Computed values

β-Si3N4(0001) with 6.0 F and 6.0 NH per nm², band of the Si-F stretch of F bonded to Si (mixed with the motion of the slab's own bonds; 9 modes per cell), cell area 1.5 nm² by r2SCAN+rVV10 (remark: such values missed their lab check in r2SCAN+rVV10) -> lower end of the band's harmonic frequency range 873 cm^-1, maximum harmonic wavenumber among the band's modes 908 cm^-1, harmonic frequency (E ⊥ surface) 908 cm^-1, harmonic frequency for in-plane polarization 874 cm^-1
amorphous SiO2 surface carrying 4.1 × 10¹⁴ OH/cm², band of the bend of OH bonded to Si (mixed with the rock of CH3 bonded to N; the higher in wavenumber of 2 such; 2 modes per cell) at the reacting site before the step O-H* + O-Hf(C5H5)(NMe2)2* → (O)2Hf(C5H5)(NMe2)* + HNMe2 (earlier: HfCp(NMe2)3 binds at O-H and loses NMe2 as HNMe2), cell area 1.5 nm² by r2SCAN+rVV10 (remark: such values missed their lab check in r2SCAN+rVV10; one small patch, and a learned potential made the glass) -> lower end of the band's harmonic frequency range 1117 cm^-1, maximum harmonic wavenumber among the band's modes 1149 cm^-1